First-principles data

r2SCAN+U predicts that Cu₂CoSiO₅ (C2/m) has a F_vib(50 K) of 74 meV per atom, a F_vib(100 K) of 72 meV per atom, a F_vib(200 K) of 64 meV per atom, a F_vib(298 K) of 48 meV per atom, a F_vib(600 K) of -35 meV per atom and a F_vib(1000 K) of -199 meV per atom.
r2SCAN gives Mg3NF3 (Pm-3m) a F_vib(50 K) of 63 meV per atom, a F_vib(100 K) of 62 meV per atom, a F_vib(200 K) of 55 meV per atom, a F_vib(298 K) of 40 meV per atom, a F_vib(600 K) of -42 meV per atom and a F_vib(1000 K) of -208 meV per atom.
r2SCAN gives barium azide (P2₁/m) a F_vib(50 K) of 102 meV per atom, a F_vib(100 K) of 99 meV per atom, a F_vib(200 K) of 85 meV per atom, a F_vib(298 K) of 64 meV per atom, a F_vib(600 K) of -33 meV per atom and a F_vib(1000 K) of -211 meV per atom.
r2SCAN+rVV10 predicts that Ca₃Se₂S (P3̄m1) has a F_vib(50 K) of 31 meV per atom, a F_vib(100 K) of 28 meV per atom, a F_vib(200 K) of 11 meV per atom, a F_vib(298 K) of -17 meV per atom, a F_vib(600 K) of -147 meV per atom and a F_vib(1000 K) of -378 meV per atom.
r2SCAN+rVV10 gives GaSCl (Pmn21) a F_vib(50 K) of 39 meV per atom, a F_vib(100 K) of 35 meV per atom, a F_vib(200 K) of 17 meV per atom, a F_vib(298 K) of -10 meV per atom, a F_vib(600 K) of -136 meV per atom and a F_vib(1000 K) of -362 meV per atom.
r2SCAN+rVV10 gives copper(I) dicyanamide (Cmcm) a F_vib(50 K) of 113 meV per atom, a F_vib(100 K) of 110 meV per atom, a F_vib(200 K) of 98 meV per atom, a F_vib(298 K) of 79 meV per atom, a F_vib(600 K) of -10 meV per atom and a F_vib(1000 K) of -176 meV per atom.
r2SCAN gives RbHfF5 (Cmce) a F_vib(50 K) of 47 meV per atom, a F_vib(100 K) of 43 meV per atom, a F_vib(200 K) of 28 meV per atom, a F_vib(298 K) of 3 meV per atom, a F_vib(600 K) of -111 meV per atom and a F_vib(1000 K) of -321 meV per atom.
r2SCAN predicts that Ba6Ru2ON6 (R-3) has a F_vib(50 K) of 39 meV per atom, a F_vib(100 K) of 34 meV per atom, a F_vib(200 K) of 14 meV per atom, a F_vib(298 K) of -16 meV per atom, a F_vib(600 K) of -149 meV per atom and a F_vib(1000 K) of -384 meV per atom.
r2SCAN gives ZnBeSe₂ (I4̄2d) a F_vib(50 K) of 43 meV per atom, a F_vib(100 K) of 40 meV per atom, a F_vib(200 K) of 25 meV per atom, a F_vib(298 K) of 0.0 meV per atom, a F_vib(600 K) of -118 meV per atom and a F_vib(1000 K) of -331 meV per atom.
r2SCAN predicts that rubidium tetrafluoroaluminate (Pmmn) has a F_vib(50 K) of 56 meV per atom, a F_vib(100 K) of 53 meV per atom, a F_vib(200 K) of 40 meV per atom, a F_vib(298 K) of 19 meV per atom, a F_vib(600 K) of -84 meV per atom and a F_vib(1000 K) of -277 meV per atom.
r2SCAN gives Ti₃TaN₄ (Pm3̄m) a F_vib(50 K) of 67 meV per atom, a F_vib(100 K) of 66 meV per atom, a F_vib(200 K) of 58 meV per atom, a F_vib(298 K) of 42 meV per atom, a F_vib(600 K) of -41 meV per atom and a F_vib(1000 K) of -208 meV per atom.
r2SCAN gives GaCr₃HfSe₈ (R3m) a F_vib(50 K) of 31 meV per atom, a F_vib(100 K) of 27 meV per atom, a F_vib(200 K) of 8 meV per atom, a F_vib(298 K) of -22 meV per atom, a F_vib(600 K) of -156 meV per atom and a F_vib(1000 K) of -393 meV per atom.
r2SCAN+rVV10 gives BaTbAgS₃ (C2/m) a F_vib(50 K) of 27 meV per atom, a F_vib(100 K) of 21 meV per atom, a F_vib(200 K) of -2 meV per atom, a F_vib(298 K) of -36 meV per atom, a F_vib(600 K) of -185 meV per atom and a F_vib(1000 K) of -442 meV per atom.
r2SCAN predicts that Sr2YZrO6 (P21/c) has a F_vib(50 K) of 47 meV per atom, a F_vib(100 K) of 45 meV per atom, a F_vib(200 K) of 30 meV per atom, a F_vib(298 K) of 7 meV per atom, a F_vib(600 K) of -104 meV per atom and a F_vib(1000 K) of -308 meV per atom.
r2SCAN predicts that ZrTiN (Pmmn) has a F_vib(50 K) of 58 meV per atom, a F_vib(100 K) of 57 meV per atom, a F_vib(200 K) of 47 meV per atom, a F_vib(298 K) of 29 meV per atom, a F_vib(600 K) of -64 meV per atom and a F_vib(1000 K) of -245 meV per atom.
r2SCAN predicts that Ti₂AlC MAX phase (P6₃/mmc) has a F_vib(50 K) of 66 meV per atom, a F_vib(100 K) of 65 meV per atom, a F_vib(200 K) of 57 meV per atom, a F_vib(298 K) of 43 meV per atom, a F_vib(600 K) of -39 meV per atom and a F_vib(1000 K) of -203 meV per atom.
r2SCAN+U predicts that Ag2FeAlO4 (P-3m1) has a F_vib(50 K) of 64 meV per atom, a F_vib(100 K) of 62 meV per atom, a F_vib(200 K) of 52 meV per atom, a F_vib(298 K) of 35 meV per atom, a F_vib(600 K) of -55 meV per atom and a F_vib(1000 K) of -229 meV per atom.
r2SCAN+U predicts that CaCoP4O12 (C2/c) has a F_vib(50 K) of 96 meV per atom, a F_vib(100 K) of 95 meV per atom, a F_vib(200 K) of 87 meV per atom, a F_vib(298 K) of 73 meV per atom, a F_vib(600 K) of 1 meV per atom and a F_vib(1000 K) of -146 meV per atom.
r2SCAN predicts that BaY₂Ge₃O₁₀ (P2₁/m) has a F_vib(50 K) of 68 meV per atom, a F_vib(100 K) of 66 meV per atom, a F_vib(200 K) of 55 meV per atom, a F_vib(298 K) of 37 meV per atom, a F_vib(600 K) of -54 meV per atom and a F_vib(1000 K) of -230 meV per atom.
r2SCAN+rVV10 gives C₁₀H₈CoN₆O₄S₂ (P1̄) a F_vib(50 K) of 173 meV per atom, a F_vib(100 K) of 171 meV per atom, a F_vib(200 K) of 165 meV per atom, a F_vib(298 K) of 154 meV per atom, a F_vib(600 K) of 97 meV per atom and a F_vib(1000 K) of -19 meV per atom.
r2SCAN+rVV10 predicts that potassium μ-oxo-bis(pentachlororuthenate(IV)) (I4/mmm) has a F_vib(50 K) of 35 meV per atom, a F_vib(100 K) of 30 meV per atom, a F_vib(200 K) of 10 meV per atom, a F_vib(298 K) of -21 meV per atom, a F_vib(600 K) of -158 meV per atom and a F_vib(1000 K) of -397 meV per atom.
r2SCAN+rVV10 predicts that AgC₂N₂H₄S (P1̄) has a F_vib(50 K) of 185 meV per atom, a F_vib(100 K) of 183 meV per atom, a F_vib(200 K) of 172 meV per atom, a F_vib(298 K) of 157 meV per atom, a F_vib(600 K) of 85 meV per atom and a F_vib(1000 K) of -49 meV per atom.
r2SCAN+U predicts that ZnMnSnO₄ (P4₁22) has a F_vib(50 K) of 61 meV per atom, a F_vib(100 K) of 60 meV per atom, a F_vib(200 K) of 50 meV per atom, a F_vib(298 K) of 33 meV per atom, a F_vib(600 K) of -57 meV per atom and a F_vib(1000 K) of -232 meV per atom.
r2SCAN gives CsH₃P₂O₆ (P1̄) a F_vib(50 K) of 131 meV per atom, a F_vib(100 K) of 128 meV per atom, a F_vib(200 K) of 117 meV per atom, a F_vib(298 K) of 101 meV per atom, a F_vib(600 K) of 25 meV per atom and a F_vib(1000 K) of -121 meV per atom.